crystal  symmetry  system  theory  remark  result
protolysis reaction PtF6(g) + (CH3)3CNH2(g) → Pt((CH3)3CNH)F5(g) + HF(g)  -  -  PW6B95-D3(BJ)//ωB97X-D3(BJ)  the same calculation in ωB97M-V missed its lab check on transition metals' reaction enthalpies; a species has a lower, rearranged form; strong spin-orbit coupling is left out; a species is a high-lying triplet, not what would really form  ΔH_rxn at 298 K -254.5 kJ/mol
amorphous In-Ga-Zn oxide (In:Ga:Zn = 1:2:1)  -  In atom (bonded to 6 O; 3.67 Å from the defect) at interstitial H (charge +1; as a hydroxyl; nearest metals Zn at 2.2 Å, Zn at 2.6 Å, Ga at 2.7 Å, Ga at 2.8 Å and In at 2.9 Å)  HSE06 on r2SCAN geometries  such values missed their lab check, which had only other elements; a learned potential made the glass  ¹¹⁵In quadrupole coupling C_Q (eQV_zz/h) 188 MHz
aqueous conversion of [La(C2H4O7P2)(H2O)5]⁻ (square antiprismatic, singlet, ligand bound by 3 phosphoryl O, protonated at alcohol O) to [La(C2H4O7P2)(H2O)4]⁻ (capped trigonal prismatic, singlet, ligand bound by 3 phosphoryl O, protonated at alcohol O)  -  balanced by liquid water; ligand, in any protonation state: 1-hydroxyethane-1,1-diphosphonate  ωB97M-V/SMD//B3LYP-D4 with 12 explicit outer waters and a learned potential's vibrations  not checked against measurements; unsure by about 10 kJ/mol  standard Gibbs energy change (ΔG°, 25 °C) 16.0 kJ/mol
HCO adsorbed on Mo(321) precovered with 3.0 (CH3)3CN per nm²  -  1.67 nm² cell  optB88-vdW//rev-vdW-DF2  the same calculation in rev-vdW-DF2 missed its lab check on clean surfaces; the layer has a lower arrangement that the search missed; the search may have missed a lower arrangement of the layer  E_form (ref. CH4(g), H2O(g), H2(g)) 0.35 eV
amorphous In-Ga-Zn oxide (In:Ga:Zn = 1:1:4)  -  O atom (bonded to 1 In, 1 Ga and 1 Zn; 3.71 Å from the defect) at interstitial H (charge -1; as a hydroxyl; nearest metals Ga at 2.5 Å, Zn at 2.6 Å, Zn at 2.6 Å, Zn at 2.9 Å and Ga at 2.9 Å)  HSE06 on r2SCAN geometries  such values missed their lab check; a learned potential made the glass; it may ionize in a larger cell; metals trap two of the electrons, and in HSE06 such forms are almost never as stable as charge +1  ¹⁷O NMR quadrupolar coupling parameter C_Q 4.18 MHz
amorphous In-Ga-Zn oxide (In:Ga:Zn = 2:1:3)  -  O atom (bonded to 3 In; to 3 In and 1 Zn without the defect; 1.99 Å from the defect) at interstitial H (charge +1; as a hydroxyl; nearest metals Ga at 2.4 Å, In at 2.5 Å, Zn at 2.6 Å, Zn at 2.7 Å and In at 3.2 Å)  LAK on r2SCAN geometries  such values missed their lab check; a learned potential made the glass; includes a lasting rearrangement of the glass  ¹⁷O NMR quadrupolar coupling parameter C_Q 2.96 MHz
ordered GeSe0.25S0.75  P-1  C at an interstitial site, an ordered alloy  r2SCAN+rVV10  the spin is unsure; a lower state may be missing  unpaired-spin count for q = +2 0.0; unpaired-spin count for q = +1 1; unpaired-spin count for q = 0 0.0; unpaired-spin count for q = -1 1; unpaired-spin count for q = -2 0.0; local magnetic moment on the C atom in charge state +1, within its PAW sphere 0.14 Bohr magnetons
gaseous W(vinyl)Cl5  -  name: pentachloro(vinyl)tungsten  G0W0@ωB97X-D3(BJ)//ωB97X-D3(BJ)  not checked against measurements  ionisation energy of occupied level 7, counted from the highest, degenerate levels grouped 12.4 eV; ionisation energy of occupied level 8, counted from the highest, degenerate levels grouped 13.0 eV; ionisation energy of occupied level 9, counted from the highest, degenerate levels grouped 13.3 eV; ionisation energy of occupied level 10, counted from the highest, degenerate levels grouped 13.8 eV; ionisation energy of occupied level 11, counted from the highest, degenerate levels grouped 14.0 eV; ionisation energy of occupied level 12, counted from the highest, degenerate levels grouped 14.2 eV